Formula & Case & Functional & Remark & Q_Bader of Si (ground state) [e] & q_Bader(Si) with the core hole (hole charge included) [e] \\
\hline
amorphous SiO2 with 4.1 Si-CH3 groups/nm² & surface Si atom (bonded to 3 O, and to F of the adsorbate; 1.5 Å below the adsorbate-free surface's top heavy atom) beside reacted atomic F (bonded to the surface, from which CH3 came loose), surface coverage 0.69 nm⁻² & r2SCAN on r2SCAN+rVV10 geometries & one small patch, and a learned potential made the glass; other products may be lower & 3.23 & 3.49 \\
(OH + H)/Si(100)-(2×1) (one pair per dimer, all OH on one side of the row) & surface Si atom (bonded to O and 2 Si, and to O of the adsorbate; 1.4 Å below the adsorbate-free surface's top heavy atom) beside reacted acetylacetone (enol) (inserted into a surface Si-Si bond), surface coverage 0.85 nm⁻² & r2SCAN on r2SCAN+rVV10 geometries & other products may be lower & 1.62 & 0.86 \\